crystal & system & method & remark & result \\
\hline
bare TiN(100) & reaction SiMe3(OMe) → C4H11OSi* + H* (by C-H scission, with the H going to the surface's N; SiMe3(OMe) = methoxytrimethylsilane), 1.16 nm² cell & r2SCAN+rVV10 & - & d_H-N (new bond, product state) 1.03 Å \\
a-Si3N4 with 4.3 NH2/nm² and 4.3 NH/nm² & reaction AcOH → OAc* + H* (by O-H scission, opening one of the surface's Si-N bonds; AcOH = acetic acid), in-plane cell area 1.16 nm² & r2SCAN+rVV10 & its edge-sharing tetrahedra may be unusually reactive; one patch of a glass that a learned potential made; the slab has a lower form & d_H-N (new bond, product state) 1.01 Å; d_O-Si (new bond, product state) 1.72 Å \\